First-principles data

Compound; System; Method; Remark; Result
amorphous indium gallium oxide with an atomic In:Ga ratio of 3:1; O atom (neighbours Ga at 1.86 Å (which has 4 O), Ga at 1.88 Å (4 O), In at 2.43 Å (6 O)), defect-free, melt-quenched sample 2, broadened by 1 eV, energy scale aligned to the experimental peak of ZnO; r²SCAN with half a core hole; "such values missed their lab check; a learned potential made the glass"; "O K-edge absorption onset at a cross section of 0.25 Mb 531.89 eV; spectral centroid Ec of the oxygen K-edge absorption in the range 528 to 548 eV 538.57 eV; O K-edge XAS peak position (1st of 2 peaks) 534.7 eV; absorption peak position E_peak at the O K edge (peak 2 of 2) 538.8 eV"
amorphous In-Ga-Zn oxide (In:Ga:Zn = 5:1:3); O atom (neighbours Zn at 1.98 Å (which has 4 O), In at 2.08 Å (5 O), In at 2.12 Å (5 O)), defect-free, quenched sample 4, 1 eV broadening, energy scale calibrated to ZnO's measured peak; r²SCAN with a full core hole; "such values missed their lab check; a learned potential made the glass"; "O K-edge absorption onset at a cross section of 0.25 Mb 530.94 eV; spectral centroid Ec of the oxygen K-edge absorption in the range 528 to 548 eV 538.12 eV; O K-edge XAS peak position (1st of 4 peaks) 532.9 eV; absorption peak position E_peak at the O K edge (peak 2 of 4) 534.6 eV; position of the 3rd of 4 oxygen K-edge X-ray absorption peaks 538.6 eV; 4th peak energy in O K-XANES (of 4 peaks) 544.4 eV"
amorphous InGaZnO4 (cooled at 3 K/ps); O atom (neighbours Zn at 2.03 Å (which has 4 O), In at 2.14 Å (5 O), In at 2.16 Å (5 O), In at 2.20 Å (6 O)), defect-free, quenched sample 2, 1 eV broadening, energy scale calibrated to ZnO's measured peak; LAK with a full core hole on r²SCAN geometries; "such values missed their lab check; a learned potential made the glass"; "O K-edge absorption onset at a cross section of 0.25 Mb 531.85 eV; spectral centroid Ec of the oxygen K-edge absorption in the range 528 to 548 eV 538.27 eV; O K-edge XAS peak position (1st of 3 peaks) 533.0 eV; absorption peak position E_peak at the O K edge (peak 2 of 3) 538.5 eV; position of the 3rd of 3 oxygen K-edge X-ray absorption peaks 543.6 eV"
amorphous InGaZnO_x (In/Ga/Zn molar ratio 4/2/3); "O atom (neighbours Zn at 2.04 Å (which has 4 O), In at 2.16 Å (5 O), In at 2.25 Å (5 O), In at 2.27 Å (6 O); 2.88 Å from the defect) at an O vacancy (charge 0; the missing O was bonded to 2 In and 2 Ga; nearest metals Ga at 1.5 Å, Ga at 1.9 Å, In at 2.4 Å, In at 2.5 Å and Zn at 3.5 Å), 1 eV line broadening, absolute energy scale set by the measured peak of ZnO"; r²SCAN with a full core hole; "such values missed their lab check; a learned potential made the glass; it may ionize in a larger cell"; "O K-edge absorption onset at a cross section of 0.25 Mb 531.51 eV; spectral centroid Ec of the oxygen K-edge absorption in the range 528 to 548 eV 538.00 eV; O K-edge XAS peak position (1st of 2 peaks) 533.0 eV; absorption peak position E_peak at the O K edge (peak 2 of 2) 536.7 eV"
amorphous InGaZnO_x (In/Ga/Zn molar ratio 3/1/2); "O atom (neighbours Ga at 1.95 Å (which has 5 O), In at 2.05 Å (5 O), In at 2.15 Å (6 O), In at 2.35 Å (4 O); 2.9 Å from the defect) at an O vacancy (charge 0; the missing O was bonded to 3 In and 1 Zn; nearest metals Zn at 1.6 Å, In at 1.9 Å, In at 2.5 Å, In at 2.9 Å and In at 3.1 Å), 1 eV line broadening, absolute energy scale set by the measured peak of ZnO"; r²SCAN with a full core hole; "such values missed their lab check; a learned potential made the glass; it may ionize in a larger cell"; "O K-edge absorption onset at a cross section of 0.25 Mb 531.90 eV; spectral centroid Ec of the oxygen K-edge absorption in the range 528 to 548 eV 538.56 eV; O K-edge XAS peak position (1st of 4 peaks) 534.0 eV; absorption peak position E_peak at the O K edge (peak 2 of 4) 536.3 eV; position of the 3rd of 4 oxygen K-edge X-ray absorption peaks 539.5 eV; 4th peak energy in O K-XANES (of 4 peaks) 543.8 eV"
glassy In2O3; "O atom (of a hydroxyl; neighbours In at 2.23 Å (which has 6 O), In at 2.28 Å (6 O), In at 2.29 Å (6 O); H at 0.986 Å; 0.99 Å from the defect) at interstitial H (charge +1; as a hydroxyl; nearest metals In at 2.9 Å, In at 2.9 Å, In at 2.9 Å, In at 3.1 Å and In at 3.1 Å), 1 eV line broadening, absolute energy scale set by the measured peak of ZnO"; r²SCAN with a full core hole; "such values missed their lab check; a learned potential made the glass"; "O K-edge absorption onset at a cross section of 0.25 Mb 533.47 eV; spectral centroid Ec of the oxygen K-edge absorption in the range 528 to 548 eV 539.03 eV; O K-edge XAS peak position (1st of 2 peaks) 535.3 eV; absorption peak position E_peak at the O K edge (peak 2 of 2) 538.2 eV"
amorphous InGaZnO_x (In/Ga/Zn molar ratio 3/1/1); O atom (neighbours Zn at 1.92 Å (which has 4 O), Zn at 1.97 Å (5 O), Zn at 1.98 Å (5 O), In at 2.13 Å (6 O)), defect-free quenched model 3 in its rearranged, lower-energy state, convolved with a 1 eV broadening function, energy axis calibrated on the observed ZnO peak; LAK with a full core hole on r²SCAN geometries; "such values missed their lab check; a learned potential made the glass"; "O K-edge absorption onset at a cross section of 0.25 Mb 532.34 eV; spectral centroid Ec of the oxygen K-edge absorption in the range 528 to 548 eV 538.56 eV; O K-edge XAS peak position (1st of 2 peaks) 535.2 eV; absorption peak position E_peak at the O K edge (peak 2 of 2) 539.2 eV"
amorphous indium zinc oxide with an atomic In:Zn ratio of 1:1; "O atom (of a hydroxyl; neighbours In at 2.15 Å (which has 6 O), In at 2.18 Å (6 O), In at 2.54 Å (6 O); H at 0.993 Å; 0.99 Å from the defect) at interstitial H (charge +1; as a hydroxyl; nearest metals In at 2.6 Å, Zn at 2.6 Å, In at 2.7 Å, In at 2.9 Å and In at 3.0 Å), 1 eV line broadening, absolute energy scale set by the measured peak of ZnO"; LAK with a full core hole on r²SCAN geometries; "such values missed their lab check; a learned potential made the glass; includes a lasting rearrangement of the glass"; "O K-edge absorption onset at a cross section of 0.25 Mb 533.26 eV; spectral centroid Ec of the oxygen K-edge absorption in the range 528 to 548 eV 539.71 eV; O K-edge XAS peak position (1st of 3 peaks) 534.7 eV; absorption peak position E_peak at the O K edge (peak 2 of 3) 537.3 eV; position of the 3rd of 3 oxygen K-edge X-ray absorption peaks 539.9 eV"
glassy Ga2O3; "O atom (of a hydroxyl; neighbours Ga at 1.96 Å (which has 4 O), Ga at 2.15 Å (6 O), Ga at 2.25 Å (5 O); H at 0.979 Å; 0.98 Å from the defect) at interstitial H (charge +1; as a hydroxyl; nearest metals Ga at 2.5 Å, Ga at 2.7 Å, Ga at 2.8 Å, Ga at 2.8 Å and Ga at 2.8 Å), 1 eV line broadening, absolute energy scale set by the measured peak of ZnO"; LAK with a full core hole on r²SCAN geometries; "such values missed their lab check; a learned potential made the glass"; "O K-edge absorption onset at a cross section of 0.25 Mb 534.60 eV; spectral centroid Ec of the oxygen K-edge absorption in the range 528 to 548 eV 539.52 eV; O K-edge XAS peak position (1st of 3 peaks) 536.3 eV; absorption peak position E_peak at the O K edge (peak 2 of 3) 539.8 eV; position of the 3rd of 3 oxygen K-edge X-ray absorption peaks 545.7 eV"
amorphous InGaZnO_x (In/Ga/Zn molar ratio 1/2/1); "O atom (neighbours Ga at 1.81 Å (which has 4 O), Ga at 1.92 Å (5 O), In at 2.19 Å (6 O); 1.67 Å from the defect) at an O vacancy (charge +2; the missing O was bonded to 3 Ga; nearest metals Ga at 2.0 Å, Ga at 2.1 Å, Ga at 2.2 Å, Zn at 2.7 Å and Zn at 3.1 Å), 1 eV line broadening, absolute energy scale set by the measured peak of ZnO"; r²SCAN with a full core hole; "such values missed their lab check; a learned potential made the glass"; "O K-edge absorption onset at a cross section of 0.25 Mb 532.38 eV; spectral centroid Ec of the oxygen K-edge absorption in the range 528 to 548 eV 538.58 eV; O K-edge XAS peak position (1st of 3 peaks) 534.0 eV; absorption peak position E_peak at the O K edge (peak 2 of 3) 540.3 eV; position of the 3rd of 3 oxygen K-edge X-ray absorption peaks 542.8 eV"
amorphous InGaZnO_x (In/Ga/Zn molar ratio 2/1/2); O atom (neighbours Ga at 1.84 Å (which has 4 O), Zn at 2.09 Å (4 O), In at 2.23 Å (6 O), In at 2.30 Å (6 O)), defect-free, melt-quenched sample 4, broadened by 1 eV, energy scale aligned to the experimental peak of ZnO; LAK with a full core hole on r²SCAN geometries; "such values missed their lab check; a learned potential made the glass"; "O K-edge absorption onset at a cross section of 0.25 Mb 531.94 eV; spectral centroid Ec of the oxygen K-edge absorption in the range 528 to 548 eV 538.66 eV; O K-edge XAS peak position (1st of 4 peaks) 534.0 eV; absorption peak position E_peak at the O K edge (peak 2 of 4) 537.9 eV; position of the 3rd of 4 oxygen K-edge X-ray absorption peaks 541.2 eV; 4th peak energy in O K-XANES (of 4 peaks) 546.1 eV"
amorphous In-Ga-Zn oxide (In:Ga:Zn = 1:1:2); O atom (neighbours Ga at 1.82 Å (which has 4 O), Zn at 1.94 Å (4 O), In at 2.10 Å (5 O)), defect-free, quenched sample 2, 1 eV broadening, energy scale calibrated to ZnO's measured peak; r²SCAN with half a core hole; "such values missed their lab check; a learned potential made the glass"; "O K-edge absorption onset at a cross section of 0.25 Mb 531.95 eV; spectral centroid Ec of the oxygen K-edge absorption in the range 528 to 548 eV 538.81 eV; O K-edge XAS peak position (1st of 2 peaks) 536.5 eV; absorption peak position E_peak at the O K edge (peak 2 of 2) 539.9 eV"
amorphous In-Ga-Zn oxide (In:Ga:Zn = 1:3:6); O atom (neighbours Ga at 1.84 Å (which has 4 O), Ga at 1.87 Å (4 O), Zn at 2.01 Å (5 O)), defect-free, quenched sample 1, 1 eV broadening, energy scale calibrated to ZnO's measured peak; r²SCAN with half a core hole; "such values missed their lab check; a learned potential made the glass"; "O K-edge absorption onset at a cross section of 0.25 Mb 532.30 eV; spectral centroid Ec of the oxygen K-edge absorption in the range 528 to 548 eV 539.20 eV; O K-edge XAS peak position (1st of 3 peaks) 535.0 eV; absorption peak position E_peak at the O K edge (peak 2 of 3) 537.5 eV; position of the 3rd of 3 oxygen K-edge X-ray absorption peaks 542.9 eV"
amorphous In-Ga-Zn oxide (In:Ga:Zn = 2:1:1); O atom (neighbours Ga at 1.80 Å (which has 4 O), Ga at 1.81 Å (4 O), In at 2.60 Å (6 O)), defect-free, quenched sample 2, 1 eV broadening, energy scale calibrated to ZnO's measured peak; r²SCAN with a full core hole; "such values missed their lab check; a learned potential made the glass"; "O K-edge absorption onset at a cross section of 0.25 Mb 532.03 eV; spectral centroid Ec of the oxygen K-edge absorption in the range 528 to 548 eV 538.80 eV; O K-edge XAS peak position (1st of 3 peaks) 535.4 eV; absorption peak position E_peak at the O K edge (peak 2 of 3) 538.0 eV; position of the 3rd of 3 oxygen K-edge X-ray absorption peaks 545.2 eV"
amorphous InGaZnO_x (In/Ga/Zn molar ratio 1/3/2); "O atom (neighbours Ga at 1.85 Å (which has 4 O), Ga at 1.99 Å (4 O), Zn at 1.99 Å (4 O), In at 2.37 Å (5 O); 2.45 Å from the defect) at an O vacancy (charge 0; the missing O was bonded to 2 In and 1 Ga; nearest metals In at 1.6 Å, Ga at 1.9 Å, In at 2.0 Å, Ga at 3.2 Å and Ga at 3.2 Å), 1 eV line broadening, absolute energy scale set by the measured peak of ZnO"; LAK with a full core hole on r²SCAN geometries; "such values missed their lab check; a learned potential made the glass"; "O K-edge absorption onset at a cross section of 0.25 Mb 531.75 eV; spectral centroid Ec of the oxygen K-edge absorption in the range 528 to 548 eV 538.50 eV; O K-edge XAS peak position (1st of 3 peaks) 534.8 eV; absorption peak position E_peak at the O K edge (peak 2 of 3) 536.5 eV; position of the 3rd of 3 oxygen K-edge X-ray absorption peaks 545.5 eV"
amorphous InGaZnO_x (In/Ga/Zn molar ratio 10/1/1); "O atom (neighbours In at 2.09 Å (which has 5 O), In at 2.15 Å (5 O), In at 2.31 Å (5 O), In at 2.51 Å (5 O); 2.47 Å from the defect) at an O vacancy (charge +2; the missing O was bonded to 4 In; nearest metals In at 2.2 Å, In at 2.5 Å, In at 2.6 Å, In at 2.6 Å and In at 3.7 Å), 1 eV line broadening, absolute energy scale set by the measured peak of ZnO"; LAK with a full core hole on r²SCAN geometries; "such values missed their lab check; a learned potential made the glass"; "O K-edge absorption onset at a cross section of 0.25 Mb 531.18 eV; spectral centroid Ec of the oxygen K-edge absorption in the range 528 to 548 eV 538.02 eV; O K-edge XAS peak position (1st of 3 peaks) 533.1 eV; absorption peak position E_peak at the O K edge (peak 2 of 3) 537.3 eV; position of the 3rd of 3 oxygen K-edge X-ray absorption peaks 545.4 eV"